Simulation summary

AgLiHgSiTe$_{4}$ (No. 82) by PBEsol+D3(BJ) -> harmonic average of the effective mass of holes over crystal directions 0.237 m_e
ZrCoZn (No. 63), uniaxial [001] strain of -0.8% by DFT-PBEsol -> volume 15 Å³/atom